crystal & space group & case & method & lattice parameter a [Å] & c lattice constant [Å] & ρ_calc [g/cm³] & mean NN distance [Å] & shortest center-to-vertex distance in the Se coordination polyhedron [Å] & longest Se–X distance (X = first-shell neighbor) [Å] \\
\hline
PtSe & R3m & +1% biaxial strain in the (0001) plane & r2SCAN & 10.69 & 3.535 & 11.71 & 2.497 & 2.497 & 2.655 \\